r2SCAN meta-GGA run on orthorhombic BaMgB8 in #31 (remark: doubtful: it includes the strain energy of another functional's geometry) finished: enthalpy of formation = -0.08 eV per atom
SevenNet-l3i5 (machine-learned potential) run on V2WCN2 in Pm finished: enthalpy of formation = -0.51 eV per atom
PET-MAD-S 1.6 (machine-learned potential) run on 24R-SiC in #160 finished: enthalpy of formation = -0.34 eV per atom [experiment: SiC (phase not stated): formation enthalpy = -0.338 eV/atom (298 K)]
optB86b-vdW run on HfAgSn in P-62m (remark: doubtful: it includes the strain energy of another functional's geometry) finished: enthalpy of formation = -0.11 eV per atom
PBE+U run on CsCr3F10 in Fm-3m finished: enthalpy of formation = -2.61 eV per atom
GGA-PBE run on Sr2SbCl in P3m1 finished: enthalpy of formation = -1.54 eV per atom
PET-OMAD-S (machine-learned potential) run on TiS in P63/mmc finished: enthalpy of formation = -1.60 eV per atom [experiment: formation enthalpy = -65 kcal/mol (298 K)]
PET-MAD-S 1.6 (machine-learned potential) run on SnSeTe, ultrathin sheet finished: enthalpy of formation = 0.03 eV per atom
GGA-PBEsol run on tetragonal Pd2NiGe2Si in #115 finished: enthalpy of formation = -0.37 eV per atom
rev-vdW-DF2 run on W2Ta2Se7Te in P3m1 finished: enthalpy of formation = -0.60 eV per atom
PBE+D3(BJ) run on tetragonal ZnSn3O4 in #107 finished: enthalpy of formation = -1.25 eV per atom
GGA-PBEsol run on TaNbN2 in P-6m2 finished: enthalpy of formation = -1.32 eV per atom